Simulation summary

Within r²SCAN, tetragonal La2Cu3InGa4 (P-4m2, No. 115) is found to have a K0 of 88 GPa.
monoclinic LaWBO6 (P21, No. 4) was studied in r²SCAN, where its K0 equals 113 GPa.
tetragonal Ag3Au4Al (P4/mmm, No. 123) was studied in r²SCAN, where its K0 equals 128 GPa.
hexagonal BaRhCu (P-6m2, No. 187) was studied in r²SCAN, where its K0 equals 63 GPa.